We ran PBEsol on TiCoIrAl (space group Pmmm) and found that its volume is 13 A^3/atom.
When WO₃ (space group Pbcn) (-1% strain applied along the [100] axis) is calculated with r2SCAN, the softest optical mode frequency at q = 0 (negative if unstable) is -31.32 1/cm.
We ran r2SCAN on LuCuOS (space group Cmme) and found that its ρ is 7.686 g/cc, its average nearest-neighbor distance ⟨dNN⟩ is 2.184 Å, its unit cell dimension a is 5.320 Å, its cell length b is 5.327 Å, its unit cell dimension c is 8.740 Å and its Cu-site bond length averaged over the 2 nearest neighbours is 2.186 Å.
We ran PBEsol+SOC on Ti₃Zn₂Cd (space group Cmmm) and found that its average DOS within approximately ±0.4 eV of the Fermi level is 1.022 states/eV per atom, its largest atomic spin magnetic moment is 0.371 Bohr magnetons and its maximum on-site orbital magnetic moment (absolute value) is 0.007 Bohr magnetons.
We ran rSCAN on GaAlAsSb (space group Pmm2) (remark: doubtful: the cell isn't fully relaxed) and found that its theoretical Eg (direct) is 0.641 eV.
We ran optB88-vdW on Pb₃Ge₅ (space group Pmm2) and found that its ΔHf is 0.2 eV atom⁻¹.
We ran HSE06 on LiHfNO (space group Pmmn) and found that its ΔHf is -2.3 eV atom⁻¹.
When La₂AgAuIn₂Ga₄ (space group C2) ((001) biaxial strain, ε∥ = +1.6%, ε⊥ = 0) is calculated with r2SCAN (remark: without LO-TO splitting), the highest optical phonon frequency at Γ is 208 1/cm.